First-principles data

## LiHF2 (R-3m)
r²SCAN results
calculated E_gap: 9.16 eV

## diopside (CaMgSi2O6)
HSE06 results
calculated E_gap: 6.97 eV

## RuIn3 (No. 136)
DD-r²SCANH with spin-orbit coupling results
calculated E_gap: 0.55 eV

## Sr(NO2)2 (No. 8)
HSE06 results
calculated E_gap: 3.83 eV

## OsI3 (Pmmn)
r²SCAN+rVV10 results
calculated E_gap: 0.32 eV

## LiSc2CoSi2 (No. 189)
r²SCAN results
calculated E_gap: 0.00 eV

## ilmenite-type LiTaO3
HSE06 results
calculated E_gap: 6.08 eV
experiment: LiTaO3 (R3c): band gap 4.7 eV

## MnNiSi (No. 189)
r²SCAN+rVV10 results
calculated E_gap: 0.00 eV

## HgCdO2 (No. 166)
r²SCANh results
calculated E_gap: 1.74 eV

## SrCdSb2 (No. 62)
r²SCAN results
calculated E_gap: 0.00 eV

## P3O5F3 (No. 1)
r²SCAN+D4 results
calculated E_gap: 5.86 eV

## NiPdCl4 (No. 11)
r²SCAN+U+rVV10 results
calculated E_gap: 1.32 eV